DFT results

Crystal; Space group; System; Theory; Remark; Result
Si(111), with one OH on each top Si atom; -; band of the O-H stretch of hydrogen-bonded OH bonded to Si (2 modes per cell) at the reacting site after the step O-H* + MoO2Cl2 → O-MoO2Cl* + HCl, 1.2 nm² cell; r2SCAN+rVV10; "an idealized termination; the product may have lower forms; rough for a hydrogen-bonded group"; anharmonic wavenumber ν̃_anh (Morse approximation) 3362 cm⁻¹
pristine GaN(10-10); -; "surface Ga atom (bonded to 3 N, and to F of the adsorbate; 0.1 Å below the adsorbate-free surface's top heavy atom) beside intact adsorbed BF3, adsorption density 1.01 nm⁻²"; r2SCAN ΔSCF on r2SCAN+rVV10 geometries; "its lab check passed, but had no case like this; partly dissociated, with a bond stretched by over 18%"; "ΔEB(Ga 2p3/2) relative to the substrate line 0.47 eV; Ga 2p3/2 BE shift from the substrate line (initial-state part only) 0.12 eV; final-state (screening) contribution to the Ga 2p3/2 binding energy shift from the substrate line 0.35 eV"
homogeneous gas reaction in which CuI oxidatively adds N2H4 to afford Cu(NH2)2I; -; -; r2SCAN-D4//ωB97X-D3(BJ); "the same calculation in ωB97M-V missed its lab check on activation energies; spin-contaminated; part of the path wasn't followed, so the barrier may be higher"; enthalpy change from the separated reactants to the singlet activated complex at 298 K -63.4 kJ/mol
tetragonal MgF2; P42/mnm; rutile-type structure, shear on (110) along [001], other stresses relaxed; DFT (PBEsol); not checked against measurements; engineering shear strain γm corresponding to the stress maximum 24.5 %
cubic SiC; F-43m; interstitial C at the C core of the Lomer edge dislocation, Burgers vector 1/2⟨110⟩, line along ⟨110⟩, glide plane (001), core structure: 5/7 ring, one defect per 12.3 Å of line; HSE06 on r2SCAN geometries; "not checked against measurements; the crystal between the cell's cores is strongly sheared"; "ground-state charge of the core-segregated defect with EF at the middle of the band gap 1 e; equilibrium charge state q in the bulk for EF = E_VBM + Eg/2 1 e; +2/+1 charge-state transition energy at the dislocation core, referenced to the bulk valence band edge 1.05 eV; +1/0 charge-state transition energy at the dislocation core, referenced to the bulk valence band edge 1.26 eV; 0/-1 charge-state transition energy at the dislocation core, referenced to the bulk valence band edge 2.08 eV; charge transition level ε(+2/+1) in the bulk, relative to the VBM 1.03 eV"
formation of [In(C2O4)(H2O)4]⁺(aq) from [In(C2HO4)(H2O)5]²⁺(aq) with release of H⁺ and H2O into solution; -; ligand, in any protonation state: oxalate; ωB97M-V/SMD//B3LYP-D4 with 12 explicit outer waters; "this method missed its lab check; the method's mean absolute error on like measurements is 1.6 log units"; "acid dissociation exponent at 25 °C -3.5; ΔG°_rxn(25 °C) -19.8 kJ/mol"
ZB GaAs; -; Ga-site vacancy adjacent to an As-on-Ga antisite defect, total magnetic moment 0 μB for q = -1 and 1 μB for q = -2; HISS; such values missed their lab check; emission FWHM at 0 K for hole capture in charge state -2 0.14 eV
In on Si's site near the interface of amorphous SiO2 on amorphous InGaZnO4 (model 2); -; 5.7 Å into the amorphous SiO2 from interface 1, at a site bonded to 4 O; TASK; "one site in one model; shallow levels aren't counted"; stable charge q between the valence and conduction band edges of a-InGaZnO4 -1 e
SiO2 glass of ordinary density modelled by the bond-switching method; -; reaction Si-O + HBr → Si-Br + H-O of one molecule with one Si-O bond, one bond chosen as representative, 1.6 Å long, coordination 4 O at the attacked Si and 2 Si at the leaving O, angle at that O 155°; r2SCAN on r2SCAN+rVV10 geometries; "not checked against measurements; the glass is a bond-switching model"; pre-reaction complex (PRC) formation energy from the free gas molecule and the empty glass host 0.78 eV
N/Ag(111) with 13.9 N atoms nm⁻² adsorbed on the originally clean surface; -; reaction N(g) → N(surface), 0.86 nm² slab cell; RPBE//r2SCAN+rVV10; "r2SCAN+rVV10 missed its lab check; a rebuilt layer, which a real surface needn't reach; the slab may be too thin"; mean ΔE_rxn from zero up to this coverage -1.96 eV
aqueous-phase Zr–O bond scission by HF + H3O⁺ in the ZrO2 model cluster Zr(OH)2F-OZr(OH)3; -; 3 extra explicit H2O, [preassociated etchant] = 1 M, via initial coordination of the entering group to the metal; ωB97M-V/SMD//B3LYP-D4; "this method missed its lab check; the metal has fewer neighbors than in many solids, so may react far more easily than its film; the metal may hold too few waters; ωB97M-V's barriers on metals are below measured ones; forms with a further bridge, which can be much lower, were left out"; "contribution of the gas-phase electronic energy to Δ‡G at T = 25 °C 114.9 kJ/mol; implicit solvation contribution to the free energy barrier at 25 °C -57.4 kJ/mol; zero-point correction to the Gibbs free energy barrier at 25 °C -5.2 kJ/mol; thermal enthalpy part of the Gibbs energy barrier at 25 °C -0.1 kJ/mol; ΔG‡ − ΔH‡ at 25 °C (entropic term, −TΔS‡) 0.5 kJ/mol"
m-ZrO2; -; Nb incorporated on the Zr sublattice adjacent to Mg incorporated on the Zr sublattice, charge -1, atom: Mg with 7 O at 2.08 to 2.48 Å, part of the defect; HSE06 ΔSCF on r2SCAN geometries; "such values missed their lab check, which had only other elements; the frozen core may make Mg's shifts 10 to 20% too large"; Mg 2p core-level shift with respect to Mg_Zr in the -2 charge state 0.31 eV